## SrCu2O2 (space group I41/amd)
r2SCANh results
magnetic moment per atom: 0.00 Bohr magnetons per atom

## Rb2CuHgBr6 (space group P21/c)
r2SCAN+rVV10 results
magnetic moment per atom: 0.00 Bohr magnetons per atom

## HP-Bi2O3 (space group P31c)
r2SCAN+D4 results
magnetic moment per atom: 0.00 Bohr magnetons per atom

## rhombohedral CsGeCl3 (space group R3m)
r2SCAN results
magnetic moment per atom: 0.00 Bohr magnetons per atom

## NiCoMnF6 (space group Cmmm)
r2SCAN+U results
magnetic moment per atom: 0.11 Bohr magnetons per atom

## Gd2MnC2Br (space group Amm2)
PBE results
magnetic moment per atom: 0.00 Bohr magnetons per atom

## Tl5S2Cl (space group I4/mcm)
r2SCAN+rVV10 results
magnetic moment per atom: 0.00 Bohr magnetons per atom

## ABW-type RbAlSiO4
r2SCAN results
magnetic moment per atom: 0.00 Bohr magnetons per atom

## KMnO2 (space group P21/m)
r2SCANh results
magnetic moment per atom: 0.00 Bohr magnetons per atom

## Li3Mg2Sn (space group P63/mmc)
PBE results
magnetic moment per atom: 0.00 Bohr magnetons per atom

## K4HgAs2 (space group R-3m)
PBE results
magnetic moment per atom: 0.00 Bohr magnetons per atom

## YLF (LiYF4)
HSE06 results
magnetic moment per atom: 0.00 Bohr magnetons per atom